First-principles data

Crystal	Symmetry	Method	Remark	Result
MgCd₃STe₃	Pm	PBEsol	-	conduction-band effective mass 0.09 m_e
titanium molybdenum indium carbide TiMoInC	P6̄m2	r2SCAN+SOC	-	theoretical band gap 0.00 eV
intermetallic Co₆ZnGaPb₄	P6/mmm	PET-OMat-S (machine-learned potential)	-	formation energy 0.26 eV atom⁻¹
Ga₆PAs₅	P3m1	LDA	doubtful: it includes the strain energy of another functional's geometry	formation energy -0.32 eV atom⁻¹